DFT results

Crystal; Symmetry; Case; Theory; Remark; Result
Ir5Rh4; Immm; (001) surface plane, film thickness 22.8 Å; DFT (r2SCAN); -; "average nearest-neighbor distance 2.674 angstrom; slab thickness d between the centres of the outermost atoms 20.89 angstrom; shortest interatomic distance 2.627 angstrom"
V3Cu2; I4/mmm; -; r²SCAN+rVV10; -; density of states within about 0.4 eV of the Fermi energy 0.718 states/eV per atom
TaSn4Se10; P-3m1; V_Se[0] (site 5 of 5), 45-atom supercell; r²SCAN+D3(BJ); doubtful: the cells may differ in a second way, such as a distortion that only some of them made, so their differences needn't come from the stated change; density of states within about 0.4 eV of the Fermi energy 0.147 states/eV per atom
Ca3Ag2AuPSb2; Amm2; -; DFT (r2SCAN); -; average distance from Au to its 12 nearest neighbors 3.151 angstrom
Ca2AuCu3Ge4; P-4m2; In_Au, 1 out of 4; DFT (r2SCAN); -; "unit-cell edge length a 4.162 angstrom; unit-cell parameter c 10.46 angstrom; mean distance between the dopant and its 4 nearest neighbours 2.648 angstrom; lattice volume change on a per-atom basis 0.684 %"
YbAgGe; P-62m; -; DFT (r2SCAN); doubtful; density of states within about 0.4 eV of the Fermi energy 4.141 states/eV per atom
Mg6PtAg2; P-3m1; (10-11) surface plane, film thickness 3.7 Å; DFT (r2SCAN); -; "average nearest-neighbor distance 2.678 angstrom; slab thickness d between the centres of the outermost atoms 2.751 angstrom; shortest interatomic distance 2.557 angstrom"
A15 V3Pd; Pm-3n; -; hybrid DFT (HSE06); -; density of states within about 0.4 eV of the Fermi energy 0.890 states/eV per atom
CsClF6; R-3; (11-20) surface plane, film thickness 7.9 Å; DFT (LDA); -; calculated minimum direct band gap 3.103 eV
NaAuO2 (sodium aurate); P2_1/m; K_Na, 1 out of 8; DFT-PBEsol; -; substitution energy 0.0 eV
Co6Ge2Si; P-62m; -; r²SCAN+rVV10; -; atomic volume 11 A^3/atom
MgLa2HfO6; R-3; (11-20) surface plane, film thickness 8.6 Å; HISS; doubtful: it includes the strain energy of another functional's geometry; surface energy 1.2 J/m²
Ti4AuAsN2; P-6m2; P_As, 1 out of 4; rMS-RPBEl; doubtful: it includes the strain energy of another functional's geometry; substitution energy -0.4 eV
Zr3Nb4N7; Cm; -; DFT (r2SCAN); -; "unit-cell edge length a 10.53 angstrom; unit-cell parameter b 3.166 angstrom; unit-cell parameter c 9.589 angstrom"
TiWAg3Al3; Pmmm; -; AM05; -; density of states within about 0.4 eV of the Fermi energy 0.691 states/eV per atom
Cr6SnSi; Pm-3; -; DFT (LDA); -; density of states within about 0.4 eV of the Fermi energy 0.830 states/eV per atom